DFT results

crystal & space group & system & method & work function [eV] \\
\hline
V$_{4}$CrIr$_{5}$ (110) & P4/mmm, #123 & slab thickness = 7.6 Å & GGA-PBEsol & 4.9 \\
HfTi$_{2}$Si$_{2}$ (101) & P4/mbm, #127 & slab thickness = 7.5 Å & r2SCAN+SOC & 3.8 \\